Calculated properties

GGA-PBE run on GeO2 (space group P6322) finished: directionally averaged hole effective mass (harmonic mean) = 2.523 m_0
optB88-vdW run on Nb2SiC(110) surface (space group #123), 9.7 Å film finished: calculated E_gap = 0.00 eV
GGA-PBE run on ZrAlB4 (space group #47), under +1% of biaxial strain in the (001) plane ({10-10} on the underlying hexagonal axes) finished: lattice parameter a = 3.143 Å, unit-cell edge length b = 3.458 Å, lattice parameter c = 5.299 Å
GGA-PBEsol run on TlAlSSe (space group R3m) finished: cell volume per atom = 21.7 Å3/atom
PET-OMAD-S (machine-learned potential) run on ordered ScGa0.5Al0.5Se3 (space group #146) finished: E_f = -1.10 eV per atom
GGA-PBEsol run on CoNiSi2(010) surface (space group #26), 5.8 Å film finished: average nearest-neighbor distance ⟨dNN⟩ = 2.210 Å, separation of the film's two opposite outermost atomic planes = 4.777 Å, shortest interatomic distance d_min = 2.179 Å
GGA-PBE run on CdZnO2 (space group Cm), (010) surface, 5.1 Å film finished: electron affinity = 4.64 eV
GGA-PBE run on ordered AlP0.25As0.25Sb0.5(11-20) surface (space group #160), 10.5 Å film finished: specific surface energy = 0.51 J/m^2